{"formula": "amorphous Ti₀.₈Nb₀.₁₄Pb₀.₀₆O₂.₀₁", "xc": "r2SCAN with HSE06's shift", "remark": "a learned potential made the glass", "calculated Tauc gap energy E_T [eV]": 3.89, "n(633 nm)": 2.422}
{"formula": "amorphous ZnO-GeO₂-WO₃-In₂O₃ (31.2 mol% GeO₂, 20.8 mol% WO₃ and 4.2 mol% In₂O₃, balance ZnO)", "xc": "r2SCAN with HSE06's shift", "remark": "a learned potential made the glass", "calculated Tauc gap energy E_T [eV]": 4.07, "n(633 nm)": 1.907}